Computed values

At the DD-RSH-CAM level, interstitial Cu in Ga7AlAs8 (space group F-43m) (an ordered alloy) shows a distance from the Cu atom to its nearest neighbour, As (charge +1) of 2.48 Å.